Computed values

RPBE//r²SCAN+rVV10 predicts that the reaction O-Sb(OEt)2* + H → O-Sb(OEt)(OCHMe)* + H2 (hydrogen abstraction by a radical; following O-H* + Sb(OEt)3 → O-Sb(OEt)2* + EtOH; the grafted Sb is bonded to one O of the surface) on α-cristobalite SiO2(101) with 4.9 Q3 silanols (single Si-OH) per nm² (lateral cell area of 1.63 nm²) (remark: not checked against measurements) has an activation barrier (from the adsorbed state) of -0.02 eV, a transition-state energy (relative to the separated reactants) of 0.05 eV, a reverse barrier (from the adsorbed products) of 0.60 eV and an overall barrier (largest rise from any state to a later one, desorption included) of 0.07 eV.